{"formula": "zinc-blende GaP", "sg": "F-43m", "case": "vacancy of P next to interstitial H, charge +1, spin 1/2, about Cs symmetry, nucleus: P with 4 Ga at 2.34 to 2.36 Å, 2.34 Å from the atom with the most spin", "xc": "HSE", "remark": "this charge is never the stable one; the isotropic part lacks core polarization", "principal ³¹P hyperfine value (smallest in size) [MHz]": 81.7, "principal ³¹P hyperfine value (middle in size) [MHz]": 85.8, "principal ³¹P hyperfine value (largest in size) [MHz]": 144}